Simulation summary

* a-In–Ga–Zn–O with cation ratio In:Ga:Zn = 1:3:6, O atom (bonded to 3 Zn; 3.17 Å from the defect) at interstitial H (charge +1; as a hydroxyl; nearest metals Ga at 2.5 Å, Zn at 2.6 Å, In at 3.0 Å, Zn at 3.0 Å and Zn at 3.1 Å): r2SCAN meta-GGA (remark: such values missed their lab check; a learned potential made the glass; the sign means little, as η is near 1) electric quadrupole coupling constant C_Q of the O-17 nucleus 1.98 MHz, quadrupole asymmetry parameter η 0.94
* non-crystalline Ga2O3, O atom (bonded to 3 Ga; 3.23 Å from the defect) at an O vacancy holding one H (charge -1; as H on metal; the missing O was bonded to 3 Ga; nearest metals Ga at 1.4 Å, Ga at 1.5 Å, Ga at 2.6 Å, Ga at 2.8 Å and Ga at 3.4 Å): HSE06 on r2SCAN geometries (remark: such values missed their lab check; a learned potential made the glass; the structure isn't a minimum in HSE06; metals trap two of the electrons) electric quadrupole coupling constant C_Q of the O-17 nucleus 5.44 MHz
* gallium zinc oxide (amorphous, 2 Ga per 1 Zn), O atom (bonded to 1 Ga and 3 Zn; to 2 Ga and 3 Zn without the defect; 2.38 Å from the defect) at an O vacancy holding one H (charge -1; as H on metal; the missing O was bonded to 2 Ga and 2 Zn; nearest metals Ga at 1.6 Å, Ga at 2.1 Å, Zn at 2.4 Å, Zn at 3.3 Å and Zn at 3.4 Å): LAK on r2SCAN geometries (remark: such values missed their lab check; a learned potential made the glass; metals trap two of the electrons; includes a lasting rearrangement of the glass) electric quadrupole coupling constant C_Q of the O-17 nucleus -1.58 MHz
* gallium zinc oxide (amorphous, 1 Ga per 1 Zn), O atom (bonded to 2 Ga and 1 Zn; 2.87 Å from the defect) at interstitial H (charge +1; as a hydroxyl; nearest metals Ga at 2.4 Å, Zn at 2.4 Å, Ga at 3.0 Å, Zn at 3.1 Å and Zn at 3.5 Å): LAK on r2SCAN geometries (remark: such values missed their lab check; a learned potential made the glass) electric quadrupole coupling constant C_Q of the O-17 nucleus 4.90 MHz
* a-In–Ga–Zn–O with cation ratio In:Ga:Zn = 4:1:1, O atom (bonded to 2 In and 1 Ga; 2.92 Å from the defect) at an O vacancy holding one H (charge +1; as H on metal; the missing O was bonded to 2 In, 1 Ga and 1 Zn; nearest metals Ga at 1.6 Å, Zn at 2.1 Å, In at 2.4 Å, In at 2.5 Å and Ga at 3.2 Å): HSE06 on r2SCAN geometries (remark: such values missed their lab check; a learned potential made the glass) electric quadrupole coupling constant C_Q of the O-17 nucleus 5.52 MHz
* indium gallium oxide (amorphous, 3 In per 1 Ga), O atom (bonded to 3 In; 3.10 Å from the defect) at an O vacancy holding two H (charge 0; as two H on metals; the missing O was bonded to 3 In and 1 Ga; nearest metals In at 2.1 Å, Ga at 2.2 Å, In at 2.3 Å, In at 2.4 Å and In at 3.3 Å): LAK on r2SCAN geometries (remark: such values missed their lab check; a learned potential made the glass) electric quadrupole coupling constant C_Q of the O-17 nucleus 4.35 MHz
* a-In–Ga–Zn–O with cation ratio In:Ga:Zn = 5:1:6, O atom (bonded to 1 In and 3 Zn at 1.96 to 2.15 Å), pristine, quenched model 6: r2SCAN with semicore states (remark: such values missed their lab check; a learned potential made the glass) electric quadrupole coupling constant C_Q of the O-17 nucleus -2.24 MHz
* amorphous Ga-Zn oxide (Ga:Zn = 1:5), O atom (bonded to 4 Zn at 1.81 to 2.41 Å), defect-free, quenched sample 7: LAK on r2SCAN geometries (remark: such values missed their lab check; a learned potential made the glass) electric quadrupole coupling constant C_Q of the O-17 nucleus 3.48 MHz
* indium gallium oxide (amorphous, 2 In per 1 Ga), O atom (bonded to 1 In and 2 Ga at 1.84 to 2.13 Å), pristine, quenched model 5: r2SCAN with semicore states (remark: such values missed their lab check; a learned potential made the glass) electric quadrupole coupling constant C_Q of the O-17 nucleus 5.80 MHz
* a-In–Ga–Zn–O with cation ratio In:Ga:Zn = 5:1:3, O atom (bonded to 2 In and 3 Zn; to 1 In and 3 Zn without the defect; 3.26 Å from the defect) at interstitial H (charge -1; as H on metal; nearest metals Zn at 1.7 Å, In at 1.9 Å, Zn at 2.6 Å, In at 3.2 Å and In at 3.3 Å): LAK on r2SCAN geometries (remark: such values missed their lab check; a learned potential made the glass; usually not the lowest form at this charge; includes a lasting rearrangement of the glass) electric quadrupole coupling constant C_Q of the O-17 nucleus 1.90 MHz
* a-In–Ga–Zn–O with cation ratio In:Ga:Zn = 1:4:1, O atom (bonded to 1 In and 3 Ga; 2.77 Å from the defect) at an O vacancy holding two H (charge +2; as one H on metal and a hydroxyl; the missing O was bonded to 3 Ga and 1 Zn; nearest metals Ga at 1.8 Å, Ga at 2.0 Å, Ga at 2.4 Å, Zn at 2.7 Å and Ga at 3.5 Å): HSE06 on r2SCAN geometries (remark: such values missed their lab check; a learned potential made the glass) electric quadrupole coupling constant C_Q of the O-17 nucleus 3.86 MHz
* a-In–Ga–Zn–O with cation ratio In:Ga:Zn = 3:1:1, O atom (bonded to 3 In and 1 Ga; 2.84 Å from the defect) at an O vacancy holding two H (charge +2; as one H on metal and a hydroxyl; the missing O was bonded to 4 In; nearest metals In at 2.1 Å, In at 2.5 Å, In at 2.6 Å, In at 3.1 Å and In at 3.7 Å): HSE06 on r2SCAN geometries (remark: such values missed their lab check; a learned potential made the glass; the sign means little, as η is near 1) electric quadrupole coupling constant C_Q of the O-17 nucleus -3.56 MHz
* amorphous In-Ga-Zn oxide (In:Ga:Zn = 2:3:1), O atom (bonded to 1 In and 2 Ga; 3.31 Å from the defect) at interstitial H (charge -1; as a hydroxyl; nearest metals In at 2.3 Å, Ga at 2.5 Å, Ga at 2.6 Å, Ga at 2.7 Å and Zn at 3.0 Å): HSE06 on r2SCAN geometries (remark: such values missed their lab check; a learned potential made the glass; metals trap two of the electrons, and in HSE06 such forms are almost never as stable as charge +1; includes a lasting rearrangement of the glass) electric quadrupole coupling constant C_Q of the O-17 nucleus 5.99 MHz
* indium gallium oxide (amorphous, 1 In per 2 Ga), O atom (bonded to 1 In and 1 Ga at 1.81 to 2.07 Å), pristine, quenched model 4: r2SCAN with semicore states (remark: such values missed their lab check; a learned potential made the glass) electric quadrupole coupling constant C_Q of the O-17 nucleus -5.85 MHz
* indium zinc oxide (amorphous, 1 In per 3 Zn), O atom (bonded to 2 In and 1 Zn at 1.95 to 2.13 Å), pristine, quenched model 6: LAK on r2SCAN geometries (remark: such values missed their lab check; a learned potential made the glass) electric quadrupole coupling constant C_Q of the O-17 nucleus 3.63 MHz
* indium gallium oxide (amorphous, 1 In per 5 Ga), O atom (bonded to 1 In and 2 Ga at 1.82 to 2.21 Å) (the 2nd highest in coupling of 3 such), pristine, quenched model 6: LAK on r2SCAN geometries (remark: such values missed their lab check; a learned potential made the glass) electric quadrupole coupling constant C_Q of the O-17 nucleus 5.62 MHz
* amorphous In-Zn oxide (In:Zn = 2:1), O atom (bonded to 3 In and 1 Zn at 2.09 to 2.20 Å), defect-free, quenched sample 6: LAK on r2SCAN geometries (remark: such values missed their lab check; a learned potential made the glass) electric quadrupole coupling constant C_Q of the O-17 nucleus 2.77 MHz
* amorphous In-Ga-Zn oxide (In:Ga:Zn = 2:1:3), O atom (bonded to 2 In, 1 Ga and 1 Zn; 3.98 Å from the defect) at interstitial H (charge -1; as a hydroxyl; nearest metals Zn at 2.2 Å, In at 2.4 Å, In at 2.6 Å, Zn at 2.7 Å and Zn at 2.8 Å): LAK on r2SCAN geometries (remark: such values missed their lab check; a learned potential made the glass; it may ionize in a larger cell; metals trap two of the electrons, and in HSE06 such forms are almost never as stable as charge +1) electric quadrupole coupling constant C_Q of the O-17 nucleus 3.16 MHz
* gallium zinc oxide (amorphous, 5 Ga per 1 Zn), O atom (bonded to 2 Ga and 1 Zn at 1.81 to 1.95 Å), pristine, quenched model 3: r2SCAN with semicore states (remark: such values missed their lab check; a learned potential made the glass) electric quadrupole coupling constant C_Q of the O-17 nucleus 4.96 MHz
* indium zinc oxide (amorphous, 1 In per 1 Zn), O atom (bonded to 3 In and 1 Zn; 3.10 Å from the defect) at an O vacancy (charge +2; the missing O was bonded to 2 In and 2 Zn; nearest metals Zn at 2.4 Å, In at 2.5 Å, Zn at 2.7 Å, In at 2.8 Å and Zn at 2.9 Å): HSE06 on r2SCAN geometries (remark: such values missed their lab check; a learned potential made the glass) electric quadrupole coupling constant C_Q of the O-17 nucleus -3.33 MHz
* amorphous In-Ga-Zn oxide (In:Ga:Zn = 10:1:1), O atom (bonded to 4 In; 2.95 Å from the defect) at an O vacancy with one H 2.5 Å away (charge -1; as H on metal; the missing O was bonded to 2 In and 1 Ga; the metals nearest to the vacant site are In at 1.4 Å, Ga at 1.6 Å, In at 2.2 Å, In at 3.2 Å and In at 3.5 Å): LAK on r2SCAN geometries (remark: such values missed their lab check; a learned potential made the glass; metals trap two of the electrons, and in HSE06 such forms are almost never as stable as charge +1) electric quadrupole coupling constant C_Q of the O-17 nucleus -1.95 MHz
* a-In–Ga–Zn–O with cation ratio In:Ga:Zn = 1:1:4, O atom (bonded to 1 Ga and 2 Zn; 1.94 Å from the defect) at interstitial H (charge -1; as a hydroxyl; nearest metals Zn at 2.5 Å, Zn at 2.5 Å, Zn at 2.5 Å, Zn at 2.8 Å and Ga at 3.2 Å): HSE06 on r2SCAN geometries (remark: such values missed their lab check; a learned potential made the glass; it may ionize in a larger cell; metals trap two of the electrons, and in HSE06 such forms are almost never as stable as charge +1) electric quadrupole coupling constant C_Q of the O-17 nucleus 3.18 MHz
* non-crystalline In2O3, O atom (bonded to 4 In at 2.18 to 2.28 Å) (the higher in coupling of 2 such), pristine, quenched model 5: LAK on r2SCAN geometries (remark: such values missed their lab check; a learned potential made the glass; the sign means little, as η is near 1) electric quadrupole coupling constant C_Q of the O-17 nucleus 2.29 MHz
* a-In–Ga–Zn–O with cation ratio In:Ga:Zn = 1:1:2, O atom (bonded to 2 Ga and 1 Zn; 2.77 Å from the defect) at an O vacancy (charge 0; the missing O was bonded to 2 Ga and 1 Zn; nearest metals Ga at 1.5 Å, Ga at 1.7 Å, Zn at 2.0 Å, Zn at 3.5 Å and Ga at 3.6 Å): r2SCAN meta-GGA (remark: such values missed their lab check; a learned potential made the glass) electric quadrupole coupling constant C_Q of the O-17 nucleus 4.91 MHz, quadrupole asymmetry parameter η 0.23
* indium zinc oxide (amorphous, 5 In per 1 Zn), O atom (bonded to 2 In and 2 Zn; 2.97 Å from the defect) at interstitial H (charge -1; as H on metal; nearest metals Zn at 1.7 Å, In at 2.0 Å, Zn at 2.5 Å, Zn at 3.2 Å and In at 3.3 Å): LAK on r2SCAN geometries (remark: such values missed their lab check; a learned potential made the glass; usually not the lowest form at this charge) electric quadrupole coupling constant C_Q of the O-17 nucleus 1.00 MHz
* amorphous Ga-Zn oxide (Ga:Zn = 1:2), O atom (bonded to 4 Zn; 3.83 Å from the defect) at interstitial H (charge -1; as H on metal; nearest metals Zn at 1.6 Å, Zn at 1.6 Å, Ga at 3.0 Å, Zn at 3.5 Å and Zn at 3.6 Å): HSE06 on r2SCAN geometries (remark: such values missed their lab check; a learned potential made the glass; usually not the lowest form at this charge; includes a lasting rearrangement of the glass) electric quadrupole coupling constant C_Q of the O-17 nucleus 1.13 MHz
* a-In–Ga–Zn–O with cation ratio In:Ga:Zn = 2:1:2, O atom (bonded to 2 In and 1 Zn; 2.94 Å from the defect) at an O vacancy (charge +2; the missing O was bonded to 2 In and 1 Zn; nearest metals In at 2.2 Å, In at 2.3 Å, Zn at 2.5 Å, Zn at 2.9 Å and Ga at 3.5 Å): r2SCAN meta-GGA (remark: such values missed their lab check; a learned potential made the glass) electric quadrupole coupling constant C_Q of the O-17 nucleus 5.61 MHz, quadrupole asymmetry parameter η 0.49
* non-crystalline InGaZnO4, O atom (bonded to 1 In and 2 Ga; 3.24 Å from the defect) at interstitial H (charge +1; as a hydroxyl; nearest metals Ga at 2.6 Å, In at 2.7 Å, In at 2.7 Å, Ga at 3.0 Å and Zn at 3.4 Å): HSE06 on r2SCAN geometries (remark: such values missed their lab check; a learned potential made the glass; includes a lasting rearrangement of the glass) electric quadrupole coupling constant C_Q of the O-17 nucleus 6.05 MHz
* indium gallium oxide (amorphous, 1 In per 1 Ga), O atom (bonded to 1 In and 2 Ga; 2.73 Å from the defect) at interstitial H (charge -1; as a hydroxyl; nearest metals In at 2.4 Å, Ga at 2.4 Å, Ga at 2.5 Å, Ga at 2.8 Å and Ga at 3.1 Å): r2SCAN meta-GGA (remark: such values missed their lab check; a learned potential made the glass; it may ionize in a larger cell; metals trap two of the electrons, and in HSE06 such forms are almost never as stable as charge +1) electric quadrupole coupling constant C_Q of the O-17 nucleus 3.77 MHz, quadrupole asymmetry parameter η 0.65
* a-In–Ga–Zn–O with cation ratio In:Ga:Zn = 3:2:1, O atom (bonded to 2 In and 1 Ga; 3.69 Å from the defect) at an O vacancy with one H 2.4 Å away (charge -1; as H on metal; the missing O was bonded to 1 In, 1 Ga and 2 Zn; the metals nearest to the vacant site are In at 1.7 Å, In at 1.9 Å, Ga at 2.5 Å, In at 2.5 Å and In at 3.4 Å): r2SCAN meta-GGA (remark: such values missed their lab check; a learned potential made the glass; it may ionize in a larger cell; metals trap two of the electrons, and in HSE06 such forms are almost never as stable as charge +1) electric quadrupole coupling constant C_Q of the O-17 nucleus 3.41 MHz, quadrupole asymmetry parameter η 0.35